Formula & System & Theory & Remark & Initial-state Ti 2p binding-energy shift caused by the defect (one atom 1.8 Å from the defect's centre) [eV] & Initial-state Hf 4f binding-energy shift caused by the defect (mean over 2 atoms 2.2 Å from the defect's centre) [eV] & Initial-state O 1s binding-energy shift caused by the defect (one atom 2.4 Å from the defect's centre) [eV] & Initial-state O 1s binding-energy shift caused by the defect (one atom 2.6 Å from the defect's centre) [eV] & Initial-state N 1s binding-energy shift caused by the defect (one atom 2.8 Å from the defect's centre, the lower in value of 2 sorts there) [eV] & Initial-state N 1s binding-energy shift caused by the defect (one atom 2.8 Å from the defect's centre, the higher in value of 2 sorts there) [eV] \\
\hline
amorphous HfO2 between TiN(001) electrodes with 5.2 more O per nm² & interstitial O (1.8 Å into the amorphous HfO2 from the electrode's outer plane; nearest its centre are O at 0.0 Å, Ti at 1.8 Å and Hf at 2.2 Å) in a stack & PBEsol on r2SCAN geometries & atoms' shifts narrowly missed their lab check; one small model of the interface; the stack has a lower, rebuilt form; includes a wider rearrangement of the stack; atoms move off their sites & -0.06 & -0.17 & 0.02 & -0.06 & -0.11 & -0.04 \\